First-principles data

LaMg8 (I4/mmm); r2SCAN; ρλ product along the least favorable axis: 33.6 ×10⁻¹⁶ Ω m²
BaSi2S5 (Fd-3m); r2SCAN+rVV10; avg. Bader vol. (Ba): 28.0 Å^3; avg. Bader vol. (Si): 5.6 Å^3; avg. Bader vol. (S): 31.9 Å^3
YNbN2 (P63/mmc); r2SCAN; stiffness coefficient c11: 452 GPa; stiffness coefficient c12: 142 GPa; stiffness coefficient c13: 128 GPa; stiffness coefficient c33: 524 GPa; stiffness coefficient c44: 170 GPa
MnSc3Hf3N8 (R-3m); r2SCAN; shear modulus: 166 GPa; modulus of elasticity: 399 GPa; Poisson's ratio: 0.20; ρ_calc: 7.93 g cm⁻³; bulk modulus: 225 GPa; universal anisotropy index (5G_V/GR + KV/KR − 6): 0.06